Calculated properties

At the hybrid DFT (HSE06) level, Ga3AsTe3 (space group Pmn21) shows a calculated least direct gap of 0.73 eV, a calculated band gap with spin-orbit coupling of 0.69 eV and a calculated least direct gap with spin-orbit coupling of 0.69 eV.